Crystal; Case; Method; Remark; Distance from the impinging particle to its closest neighbor after 30.8 fs of simulation time [angstrom]; Distance from the impinging particle to its closest neighbor after 151.4 fs of simulation time [angstrom]; Distance from the impinging particle to its closest neighbor after 271.1 fs of simulation time [angstrom]; Distance from the impinging particle to its closest neighbor after 325.1 fs of simulation time [angstrom]; Distance from the impinging particle to its closest neighbor after 397.1 fs of simulation time [angstrom]
m-HfO₂(1̄11) fluorinated to 18.3 F atoms/nm²; one impact of a neutral 50 eV Ar atom, incident along the normal, on a line that passes 1.88 Å from F 1.8 Å above the top and 1.18 Å from F 1.2 Å above the top, slab at 0 K, depths below the host's highest atom, negative above it; r2SCAN molecular dynamics; one trajectory, not a mean; 1.55; 2.57; 2.96; 2.91; 3.35